Simulation summary

According to TASK on r2SCAN geometries, magnesium-doped silicon (Fd-3m) with a substitutional dopant concentration of 7.7×10²⁰ cm⁻³ (1.56 at.%) (periodic array of neutral dopants, at the undoped r2SCAN lattice, no spin-orbit coupling) (remark: not checked against measurements; its carriers are neither clearly free nor bound) has a total moment μ_tot per dopant of 1.76 μB, a spin magnetic moment at the Mg site of 0.05 μB and a moment carried by the atoms neighbouring magnesium of 0.37 μB.
According to LAK on r2SCAN geometries, InGaZnO4 (R3m) with Ce on 6.25% of the Ga sites (7.7×10²⁰ cm⁻³) (crystal with Ga and Zn in separate layers, periodic array of neutral dopants, at the undoped r2SCAN lattice, no spin-orbit coupling) (remark: not checked against measurements; its carriers are neither clearly free nor bound) has a total moment μ_tot per dopant of 0.83 μB, a spin magnetic moment at the Ce site of 0.68 μB and a moment carried by the atoms neighbouring cerium of -0.04 μB.
According to HSE06 on r2SCAN+rVV10 geometries, γ-InSe (R3m) with Cd on 6.25% of the In sites (1.1×10²¹ cm⁻³) (bulk layered crystal, periodic array of neutral dopants, site beside 3 Se and 1 In (in its layer's lower half, along z), at the undoped r2SCAN+rVV10 lattice, site symmetry 3m, no spin-orbit coupling) (remark: not checked against measurements; another form is close in energy, and other methods may prefer it; unreliable, as the coarse k-mesh may polarize the carriers falsely) has a total moment μ_tot per dopant of 0.88 μB, a spin magnetic moment at the Cd site of 0.04 μB and a moment carried by the atoms neighbouring cadmium of 0.23 μB.
At the TASK on r2SCAN geometries level, BAs (F-43m) with 3.12% of the As atoms replaced by O (1.1×10²¹ cm⁻³) (periodic array of neutral dopants, at the undoped r2SCAN lattice, site symmetry mm2, no spin-orbit coupling) (remark: not checked against measurements; another form is close in energy, and other methods may prefer it) shows a total moment μ_tot per dopant of 1 μB, a spin magnetic moment at the O site of 0.02 μB and a moment carried by the atoms neighbouring oxygen of 0.45 μB.